Computed values

Within r2SCAN, Ge2SSe (I-42d) is found to have a density of states within about 0.2 eV of the Fermi level of 0.345 states/eV per atom.
Within HLE17, GePb3C3Sn (Pmm2) is found to have a density of states within about 0.2 eV of the Fermi level of 0.164 states/eV per atom.
Within PBEsol, V3RuN (Pm-3m) is found to have a density of states within about 0.2 eV of the Fermi level of 0.824 states/eV per atom, a Drude plasma energy (mean over directions) of 4.737 eV and a resistivity times mean free path, ρλ (mean over directions) of 8.299 10⁻¹⁶ Ω m².
Within PBEsol, the Nb-Mo-Pt compound Nb4Mo3Pt (No. 47) (+3% (001) biaxial strain) is found to have a density of states within about 0.2 eV of the Fermi level of 0.722 states/eV per atom, an energy relative to the unstrained cell of 28.25 meV/atom and a mean in-plane stress, positive in tension of 8.873 GPa.
vanadium carbide (V3C) (No. 63) was studied in HSE12s, where its density of states within about 0.2 eV of the Fermi level equals 0.353 states/eV per atom.
Within BEEF-vdW, the Ru-Fe-Pd compound Ru2FePd5 (No. 139) (remark: not the ground state) is found to have a density of states within about 0.2 eV of the Fermi level of 1.406 states/eV per atom, a spin polarisation near the Fermi level of -5.91 % and a largest spin moment on one atom of 3.287 μB.
Within r2SCAN, the Zr-Au-Zn compound Zr2AuZn (No. 25) is found to have a density of states within about 0.2 eV of the Fermi level of 0.917 states/eV per atom, a mean Fermi velocity of 2.885 10⁵ m/s, a Drude plasma energy (mean over directions) of 3.848 eV and a resistivity times mean free path, ρλ (mean over directions) of 13.61 10⁻¹⁶ Ω m².
the Ba-Cu-Au compound Ba2CuAu (No. 160) (in the unit cell of Ba2CuZn) was studied in HSE06, where its density of states within about 0.2 eV of the Fermi level equals 0.591 states/eV per atom and its mean Fermi velocity equals 4.005 10⁵ m/s.